Calculated properties

Task: estimate the PBE+U result for Li$_2$MnGeO$_5$ in P4/nmm.
Answer: net magnetic moment 0.00 μB/atom

Task: estimate the DFT (LDA) result for YGaInN$_3$ in P3m1 (cell parameters taken from YScInN$_3$).
Answer: hole mass (harmonic mean over directions) 0.660 m_e

Task: estimate the DFT-PBEsol result for InAlPAs in P3m1 (remark: without LO-TO splitting).
Answer: highest zone-center phonon frequency 381 cm-1

Task: estimate the DFT-PBE result for NiFe in R-3m (+1% uniaxial deformation along [11-20]).
Answer: density of states within about 0.2 eV of the Fermi level 0.897 states/eV per atom, mean Fermi velocity 3.456 10⁵ m/s, spin polarisation near the Fermi level -48.01 % and largest spin moment on one atom 2.429 μB
Experimentally, unstrained Fe0.5Ni0.5 (alloy, Fm-3m) has an ordered moment of 2.54 μB (single crystal, for Fe, 300 K, disordered, neutron scattering).

Q: What does GFN1-xTB (tight binding) give for B$_4$P$_2$AsSb in R3m?
A: The volume is 13.4 Å³/atom.

Task: estimate the EAM (force field) result for ordered W$_{0.8}$Mo$_{0.2}$ in R-3m.
Answer: volume 15.9 Å³/atom

Task: estimate the DFT (r2SCAN) result for Al in Fm-3m (at 9 GPa).
Answer: density of states within about 0.2 eV of the Fermi level 0.322 states/eV per atom, mean Fermi velocity 15.56 10⁵ m/s and melting point 1639 K
In the lab, Al (cubic, Fm-3m) at ambient pressure shows a melting point of 660 °C, or 933 K.

Q: What does DFT-PBEsol give for hexagonal Laves phase TiFe$_2$ (+1% uniaxial deformation along [11-20])?
A: The mean transverse strain is -0.321 %.

Q: What does DFT-PBE give for RuIr in P-6m2?
A: The density of states within about 0.2 eV of the Fermi level is 0.914 states/eV per atom and the mean Fermi velocity is 5.306 10⁵ m/s.

Q: What does DFT (r2SCAN) give for NaNCO in R3m?
A: The static dielectric constant is 4.1.

Q: What does DFT-PBE give for MgCo$_6$Si$_6$ in P6/mmm (cell parameters taken from MgCo$_6$Ge$_6$)?
A: The density of states within about 0.4 eV of the Fermi level is 0.557 states/eV per atom.

Q: What does hybrid DFT (HSE06) give for TiGe in F-43m?
A: The calculated band gap is 0.70 eV.

Q: What does DFT-PBE give for ScAlIn$_2$O$_6$ in R3 (-1.5% uniaxial deformation along [0001])?
A: The calculated smallest direct gap is 2.351 eV.

Q: What does PBE+SOC give for ordered In$_{0.5}$Al$_{0.5}$N in P3m1 (+3% strain along [0001], no Poisson relaxation)?
A: The calculated band gap is 0.61 eV.
In the lab, In0.5Al0.5N (alloy, wurtzite, P63mc) shows an optical gap of 2.56 eV (film, sputtered on sapphire, degenerate n-type 10^20-10^21 cm-3, Burstein-Moss shifted).

Q: What does PET-OMAD-S (machine-learned potential) give for Hf2GeSiO8 in Pmmm (remark: without LO-TO splitting)?
A: The highest zone-center phonon frequency is 904 cm-1.

Q: What does DFT-PBE give for a free-standing 2D crystal of PbFI (+0.75% in-plane biaxial strain)?
A: The mean distance to the nearest neighbour is 2.861 Å, the height between the outermost atoms is 6.190 Å, the shortest distance from I to its first shell of neighbours is 3.412 Å and the longest distance from I to its first shell of neighbours is 3.754 Å.